When the (010) surface of AuAg (space group Pmmn) (6.1 Å film) is calculated with SevenNet-0 (machine-learned potential), the surface energy per unit area is 0.90 J/m2.